First-principles data

compound, symmetry, functional, remark, total energy minus that of the P4/nmm configuration in which 17% of pairs are unlike [meV atom⁻¹]
CoIr, P4/mmm, PW91, doubtful: it includes the strain energy of another functional's geometry, -22.17